Task: estimate the rev-vdW-DF2 result for SiCl₄* dissociation into SiCl₃* and Cl* on Si-terminated Mo₃Si(110) with 14.8 preadsorbed F atoms per nm² (1.35 nm² cell) (remark: this method missed its lab check on clean surfaces' barriers; the layer has a lower arrangement that the search missed; the barrier may be too high, as the path starts above the reactants' lowest state; the surface itself rearranges; the layer rearranges into a higher form than its reference, and a lower one may exist; may include a further rebuilding of the surface; no saddle was found on the path; the clean surface's value is doubtful).
Answer: coverage-induced shift of the proposed path's energy maximum (vs. clean surface, gas-phase reference) 2.03 eV

Q: What does RPBE//rev-vdW-DF2 give for the reaction Al(C2H5)3* → Al(C2H5)2* + C2H5* on Al-terminated θ-CuAl2(001) precovered with 1.1 iPr-amd per nm² (1.83 nm² cell, iPr-amd: N,N'-diisopropylacetamidinate) (remark: no saddle was found on the path; the clean surface's cell may differ in width)?
A: The coverage-induced shift of the proposed path's energy maximum (vs. clean surface, gas-phase reference) is 0.49 eV.

Q: What does r2SCAN+rVV10//rev-vdW-DF2 give for the reaction RuF5* → RuF4* + F* on Ru/Si-terminated CsCl-type RuSi(110) precovered with 10.3 F per nm² (0.97 nm² cell) (remark: the same calculation in rev-vdW-DF2 missed its lab check on clean surfaces' barriers; the layer has a lower arrangement that the search missed; the surface itself rearranges; counts from the reactant's rearranged layer; the top may be too high, as its layer is in a higher form than the reactant's; the search may have missed a lower arrangement of the layer; may include a further rebuilding of the surface; the layer is metastable; no saddle was found on the path)?
A: The coverage-induced shift of the proposed path's energy maximum (vs. clean surface, gas-phase reference) is -0.88 eV.